Computed values

Mg5Y in R32, neutral Mg vacancy (next to 10 Mg and 2 Y), 24-atom cell
functional: LDA
DOS within ~0.4 eV of E_F: 0.596 states/eV per atom

ordered K0.5Na0.5MgP in P4mm, neutral vacancy on the P sublattice (site 1 of 2), 24-atom supercell
functional: r2SCAN
remark: doubtful
total spin moment m_s of the cell: 1 μB

Cu3SbS4 in Pmn21, Hg substituting for Cu (site 1 of 2), 1 in 12
functional: r2SCAN
DOS within ~0.4 eV of E_F: 0.333 states/eV per atom

BaCo2B2 in I4/mmm, neutral C at an interstitial site, 25-atom supercell
functional: r2SCAN
DOS within ~0.4 eV of E_F: 0.433 states/eV per atom

Zr4RuRh in P4/mmm, (101) face, film thickness 9.4 Å
functional: PET-OMAD-S (machine-learned potential)
surface energy: 1.98 J m-2

Ru2PtNiAl4 in R-3m, (11-20) surface, 10.5 Å film
functional: HSE06
theoretical E_g: 0.00 eV

In3Al2B3P8 in P222
functional: PBEsol
electron effective mass m*: 0.36 m₀

Ca2CoC in I-42d
functional: r2SCAN
DOS within ~0.4 eV of E_F: 0.584 states/eV per atom

KZnP, slab model of the (11-20) surface, ~8 Å thick, outermost K replaced by Rb
functional: HSE06
theoretical E_g: 2.04 eV

SnW2MoS8 in Pmm2, P atom occupying a S lattice site (next to 1 Mo and 2 W), 1 out of 16
functional: HSE06+D3(BJ)
DOS within ~0.4 eV of E_F: 0.195 states/eV per atom

Ag5InSn in C2/c
functional: revTPSS
DOS within ~0.4 eV of E_F: 0.259 states/eV per atom

EuFCl in P4/nmm, (100) surface, 10.1 Å film
functional: PBEsol
surface energy: 0.54 J m-2

ordered Sn0.5Ge0.5Se0.125S0.125Te0.75 in Pm
functional: HSE06
optical absorption threshold at 10 per micron: 0.801 eV
reflectance R at λ = 589 nm: 74.89 %
refractive index at a wavelength of 589 nm: 4.569
extinction coefficient at 589 nm: 6.463
refractive index at a wavelength of 193 nm: 1.090
extinction coefficient at 193 nm: 2.091

V4MoIr5 in P4/mmm, (110) surface, 3.9 Å film
functional: r2SCAN+SOC
remark: doubtful: it includes the strain energy of another functional's geometry
surface energy: 3.08 J m-2

InGaS3 in Cc
functional: HSE06
atomic volume: 24.9 Å^3/atom

Ni5Si3 in P6_3/mcm, Fe atom occupying a Ni lattice site (8-fold site), 1 out of 20
functional: AM05
remark: doubtful: it includes the strain energy of another functional's geometry
substitution energy: 0.07 eV

M-type GdTaO4 in C2/c, Na atom occupying a Ta lattice site, 1 out of 4
functional: HSE06
theoretical max. energy gap near E_F: 2.526 eV
total spin moment m_s of the cell: 24 μB
maximum local spin moment: 6.849 μB

In4Sn4BiSb3 in P3m1
functional: r2SCAN
calculated density: 7.005 g/cc
mean distance to the closest neighbouring atom: 3.034 Å
lattice constant a: 8.672 Å
c-axis lattice parameter: 5.490 Å
mean Sb–neighbor distance (6 nearest neighbors): 3.050 Å
mean Bi–neighbor distance (6 nearest neighbors): 3.119 Å

Ba3CaMg in Cmcm, (001) face, film thickness 12.5 Å
functional: PBEsol
E_vac − E_F: 2.54 eV

BaV3O8 in P2_1/m
functional: ωB97X
theoretical max. energy gap near E_F: 8.376 eV
theoretical E_LUMO − E_HOMO: 8.376 eV
maximum local spin moment: 0.981 μB

ordered Ge3.5Si2.5C in R3m
functional: GFN1-xTB (tight binding)
DOS within ~0.4 eV of E_F: 0.105 states/eV per atom

W5Ta3Mo in Imm2
functional: PBEsol
enthalpy of formation: -0.10 eV atom⁻¹

Ag2TcI6 in R-3
functional: PBEsol
DOS within ~0.4 eV of E_F: 0.839 states/eV per atom

Ni2AuCu8 in C2/m
functional: PBEsol
atomic volume: 11.7 Å^3/atom

Ti2F3Br3 in Amm2
functional: r2SCANh
theoretical E_g: 1.39 eV

K4AgAuP2 in C2/m, neutral vacancy on the K sublattice, 32-atom supercell
functional: HSE06
theoretical max. energy gap near E_F: 1.392 eV
theoretical E_LUMO − E_HOMO: 0.000 eV
total spin moment m_s of the cell: 1 μB
maximum local spin moment: 0.142 μB

Ge2SeTe, Br substituting for Se in a sheet, under +0.75% of biaxial strain in its plane, 11.1% Br
functional: HSE06
theoretical max. energy gap near E_F: 0.985 eV
theoretical E_LUMO − E_HOMO: 0.000 eV

CsGaH4 in Pnma, (100) surface, 9.9 Å film
functional: HISS+SOC
remark: doubtful: the cells may differ in a second way, such as a distortion that only some of them made, so their differences needn't come from the stated change
theoretical E_g: 6.29 eV

Li2O in Pnma, (010) face, film thickness 6.2 Å
functional: optB88-vdW
electron affinity: 1.61 eV

AgCu in P4/nmm, (100) face, film thickness 4.3 Å
functional: r2SCAN+SOC
E_vac − E_F: 4.17 eV

Ti3MoGa2 in Cmmm
functional: SG4
remark: doubtful: it includes the strain energy of another functional's geometry
enthalpy of formation: -0.49 eV atom⁻¹

NaGaBr4 in Pnma, Te atom occupying a Br lattice site (site 1 of 3), 1 out of 16
functional: HSE06
theoretical max. energy gap near E_F: 1.820 eV
theoretical E_LUMO − E_HOMO: 1.444 eV
total spin moment m_s of the cell: 1 μB
maximum local spin moment: 0.468 μB